First-principles data

| crystal | case | functional | remark | result |
|---|---|---|---|---|
| interstitial H in amorphous In-W oxide (In:W = 5:1) | Fermi level at the conduction band minimum, against ½H2 | HSE06 (relaxed in HSE06) | a learned potential made the glass; not checked against measurements; single trapped electrons weren't searched, and may be lower in hybrids | sample-to-sample standard deviation of the lowest-energy-site formation energy, charge state +1 0.15 eV; standard deviation among samples of the energy of formation at the energetically most favourable site for charge -1, considering only hydridic H at charge -1 0.05 eV |
| an O vacancy in amorphous In-Zn oxide (In:Zn = 1:2) | Fermi level at the conduction band minimum, against ½O2 | hybrid DFT (HSE06) | a learned potential made the glass; not checked against measurements | sample-to-sample standard deviation of the lowest-energy-site formation energy, charge state +2 0.24 eV |